Computed values

HSE06 predicts that Pt3SSe2Te3 (space group P3m1) has a calculated band gap of 0.0 eV.